First-principles data

Q: What does r2SCAN meta-GGA give for Au2PtIn in P4/mmm?
A: The principal component of the electric field gradient at the indium site is 5.56 ×10²¹ V/m², the EFG asymmetry parameter η at the In site is 0.00, the absolute value of eQV_zz/h at the indium nucleus is 104 MHz and the highest nuclear quadrupole resonance frequency of indium is 17.3 MHz.

Q: What does r2SCAN meta-GGA give for In2 Ni1 Y5 in Pbam, #55?
A: The ρλ figure of merit along the worst transport axis is 38.8 ×10⁻¹⁶ Ω m² and the current spin polarisation P is 3 %.

Task: estimate the r2SCAN+rVV10 result for C10H24CuN4O14 in P-1.
Answer: depth of the opposite-spin VBM below the overall VBM 0.45 eV and energy separation between the spin-up and spin-down conduction band minima 1.11 eV

Task: estimate the r2SCAN meta-GGA result for Ba8 Ir1 Sr6 in R-3, #148.
Answer: normalized volume derivative of the magnetic moment, (V/M)(dM/dV) -0.14 and inverse volume compressibility 10.4 GPa

Q: What does r2SCAN + spin-orbit coupling give for Ag2 K1 Na3 P2 in Pm, #6?
A: The bandgap (r2SCAN, SOC included) is 1.03 eV.

Task: estimate the r2SCAN+rVV10 result for Bi2 O1 S2 in C2/m, #12.
Answer: electron effective mass along a 0.12 mₑ, me* along b 0.93 mₑ and out-of-plane (⊥ ab) electron effective mass m* 5.0 mₑ

Task: estimate the r2SCAN meta-GGA result for V3 Zn4 in P2_1/m, #11.
Answer: V/N 13.9 Å³ per atom

Task: estimate the HSE06 hybrid DFT result for Sc2Se3 (scandium sesquiselenide) in C2/c, #15.
Answer: calculated band gap 1.38 eV
When Sc2Se3 (Fddd) is measured, the band gap is 2.13 eV.